Sn₃SSe₅ [R3], +0.75% (0001) biaxial strain
functional: PBE+D3(BJ)
ε⊥ (normal to the (0001) plane): -0.862 %

HfTiN2 [P4/mmm], at 10 GPa
functional: GGA-PBEsol
cell length a: 3.061 angstrom
lattice constant c: 4.319 angstrom
volumetric mass density: 10.44 g/cm³
mean NN distance: 2.160 angstrom
minimum first-shell coordination distance d_min of Ti: 2.160 angstrom
distance from titanium to the furthest atom in its first coordination sphere: 2.164 angstrom

Mn₄N [Pm3̄m]
functional: r²SCAN
near-Fermi-level density of states (DOS, window half-width ≈ 0.2 eV): 0.849 states/eV per atom
spin polarisation of the electronic states near the Fermi level: -65.88 %
largest local spin magnetic moment μ_spin: 3.900 μB
lab value: ordered moment = 3.7 μB (for Mn, 300 K, corner Mn site, neutron diffraction)

Ni₃SO₆ [R3], spins antiparallel between neighbouring (101̄0) planes
functional: PBEsol+U
net spin moment: 0.00 μB/atom